DFT results

crystal & space group & case & method & result \\
\hline
IrZn3 & I4/mmm & - & WC & density of states N(E) averaged over approximately EF ± 0.2 eV 0.319 states/eV per atom; Fermi velocity averaged over the Fermi surface 6.587 10⁵ m/s \\
rock-salt GaTe & Fm-3m & +2.25% biaxial strain in the (001) plane & HSE06 & density of states N(E) averaged over approximately EF ± 0.2 eV 0.416 states/eV per atom; Fermi velocity averaged over the Fermi surface 10.34 10⁵ m/s; energy difference ΔE with respect to the unstrained lattice 1.331 meV atom⁻¹; average in-plane stress (tensile positive) 1.084 GPa \\
CuGeAsSe & R3m & - & vdW-DF-cx & density of states N(E) averaged over approximately EF ± 0.2 eV 0.169 states/eV per atom; Fermi velocity averaged over the Fermi surface 4.088 10⁵ m/s \\
SnNi2Sb & P-6m2 & - & LDA & density of states N(E) averaged over approximately EF ± 0.2 eV 0.502 states/eV per atom; Fermi velocity averaged over the Fermi surface 6.454 10⁵ m/s \\
InYLiCa & F-43m & - & PBEsol & density of states N(E) averaged over approximately EF ± 0.2 eV 0.645 states/eV per atom; Fermi velocity averaged over the Fermi surface 3.557 10⁵ m/s; Voigt–Reuss–Hill shear modulus 27.11 GPa; Hill-averaged Young's modulus 66.61 GPa; elastic tensor component C11 61.96 GPa; elastic tensor component C12 30.39 GPa \\
Ti3SnCGe3 & P3m1 & - & SCAN & density of states N(E) averaged over approximately EF ± 0.2 eV 0.628 states/eV per atom \\
Sr2BaAl & P4mm & - & MS1 & density of states N(E) averaged over approximately EF ± 0.2 eV 0.694 states/eV per atom; Fermi velocity averaged over the Fermi surface 3.409 10⁵ m/s \\
VB2 & R-3m & - & vdW-DF-cx & density of states N(E) averaged over approximately EF ± 0.2 eV 0.198 states/eV per atom \\
MoNi5 & Cmmm & - & PBEsol & density of states N(E) averaged over approximately EF ± 0.2 eV 0.910 states/eV per atom \\
CuIrMoW & Pmmm & - & r²SCAN+rVV10 & density of states N(E) averaged over approximately EF ± 0.2 eV 0.828 states/eV per atom; Fermi velocity averaged over the Fermi surface 4.133 10⁵ m/s \\
Al4Zn3Ba & P4/mmm & - & PBEsol & density of states N(E) averaged over approximately EF ± 0.2 eV 0.354 states/eV per atom; Voigt–Reuss–Hill shear modulus 39.22 GPa; Hill-averaged Young's modulus 97.76 GPa; elastic tensor component C11 109.5 GPa; elastic tensor component C12 40.17 GPa; elastic tensor component C13 38.99 GPa \\
LaPt4Zn2 & I4/mmm & on the lattice of LaNi4Zn2 & LDA & density of states N(E) averaged over approximately EF ± 0.2 eV 0.441 states/eV per atom \\